{"compound": "Ag in place of one Si atom in the top plane of the Si-terminated NbSi2(10-12) surface", "method": "rev-vdW-DF2", "height of Ag above the clean surface's top atoms [Å]": 0.62, "displacement of Ag from the lattice site [Å]": 0.65, "distance from Ag to the nearest Nb [Å]": 2.84, "distance from Ag to the nearest Si [Å]": 3.01, "Bader charge of Ag [e]": -0.31, "largest displacement of a host atom [Å]": 0.08}